DFT results

At the GGA-PBEsol level, GeSi5V3 (space group C2, monoclinic) shows a θD^el of 747.2 K.

At the LDA level, Au6NiPd (space group I4/mmm, tetragonal) (+2% biaxial strain in the (001) plane) shows an electronic density of states near the Fermi level (within about 0.2 eV) of 0.451 states/eV per atom.

At the MACE-MPA-0 (machine-learned potential) level, Ba7Bi2FeO2 (space group I4/mmm, tetragonal) shows an incompressibility of 24 GPa.

According to r²SCAN, GaMg3Sn4 (space group Pmmm, orthorhombic) (+0.5% biaxial strain in the (001) plane) has a V/N of 23.3 Å³ per atom.

At the r2SCAN-L level, GeS4Sc5 (space group I4/m, tetragonal) shows a R at 589 nm of 31.70 %, an optical constant n at 589 nm of 2.523, a k at 589 nm of 1.538, an optical constant n at 193 nm of 1.949 and a k at 193 nm of 1.702.

At the HSE06 level, O2S3Sr2Y2 (space group C2/m, monoclinic) (on the lattice of Sr2Bi2O2S3) shows a calculated energy gap of 3.29 eV.

According to GGA-PBEsol, AgAuCeGa2 (space group P4/nmm, tetragonal) has a magnetic moment of 0.15 μ_B/atom.

According to GGA-PBEsol, B6NP4As (space group P3m1) has an elastic modulus C33 of 493.3 GPa, an elastic modulus C44 of 113.3 GPa, a Poisson's ratio (Voigt–Reuss–Hill average) of 0.264, an empirically predicted hardness HV of 14.84 GPa, a polycrystalline P-wave velocity of 9.363 km/s and a polycrystalline transverse sound velocity of 5.301 km/s.

At the r²SCAN level, Sc6AlN7 (space group I4/mmm) shows a V/N of 11.1 Å³ per atom.

At the r2SCAN+rVV10 level, GeScTe4 (space group Cmc21, orthorhombic) (at 1.5 GPa) shows a first-shell Sc bond distance (max.) of 3.076 Å and a relative volume variation of -4.819 %.

At the HSE06+D3(BJ) level, C2H2N2S2 (space group Pbca) shows a calculated energy gap of 3.87 eV.

At the HSE06 level, CuNb13O33 (space group C2/m) (+3% biaxial strain in the (100) plane) shows a calculated energy gap of 2.09 eV.

According to HSE06, CuSnSb2 (space group I-42d) (+1.5% biaxial strain in the (001) plane, other dimensions held) has an electronic density of states near the Fermi level (within about 0.2 eV) of 0.475 states/eV per atom.

According to GGA-PBEsol, Fe3Mn2PdPt2 (space group Pmm2, orthorhombic) (remark: not the ground state) has an E_f of -0.04 eV/atom.

According to GGA-PBEsol, HfO2Se2Zr (space group Pmm2, orthorhombic) (at 4 GPa) has a first-shell Hf bond distance (max.) of 1.959 Å and a relative volume variation of -3.633 %.

According to GGA-PBEsol, ZrMn2Pd9 (space group P4/mmm) (+1.2% uniaxial strain along [100]) has an electronic density of states near the Fermi level (within about 0.4 eV) of 0.743 states/eV per atom, a spin polarization near the Fermi level of 10.71 %, a highest spin moment of any atom of 3.819 Bohr magnetons, an E(ε) − E(0) of 0.834 meV per atom and a σ (uniaxial, tension positive) of 1.566 GPa.

At the GW (G0W0 from HSE06) level, Be2Cd3Se4Te (space group Imm2, orthorhombic) shows a calculated energy gap of 1.95 eV.

According to rev-vdW-DF2, Bi4Sb2Se9 (space group Cm) has a V/N of 28.4 Å³ per atom.

At the SCAN level, CaO2 (space group I4/mmm) shows a calculated energy gap of 3.58 eV.

According to HSE06, AlAs8Ga4In3 (space group Pm, monoclinic) (+1% biaxial strain in the (010) plane) has a calculated energy gap of 0.57 eV.

According to GAM, AgKMnTe2 (space group I-4m2, tetragonal) has a highest spin moment of any atom of 4.209 Bohr magnetons.

According to PET-OMAD-S (machine-learned potential), LaSc6GaN8 (space group C2/m) (remark: without LO-TO splitting) has an ω_max(Γ) of 637 cm^-1.

At the GGA-PBEsol level, CoHfSi (space group Pnma, orthorhombic) (-1.2% biaxial strain in the (001) plane) shows a V/N of 13.8 Å³ per atom.

At the HISS+SOC level, PbSi5Ge6 (space group P3m1) (at 1 GPa) shows a calculated energy gap of 0.00 eV.